Formula, Symmetry, Functional, K_0 [GPa]
tetragonal Nb2Hf2GeSi, No. 99, DFT-PBEsol, 157
Al4NAs2Bi, I-4, DFT (LDA), 83
monoclinic Cu2HfS3, No. 12, PET-OMAD-S (machine-learned potential), 57
trigonal Pb3SSe2, No. 164, PET-MAD-S 1.6 (machine-learned potential), 50